Simulation summary

Cl6 Mn1 V2 (C2/m) | r²SCAN+U+rVV10 | nearest neighbours (V–Cl) 2.49 Å | nearest neighbours (Mn–Cl) 2.53 Å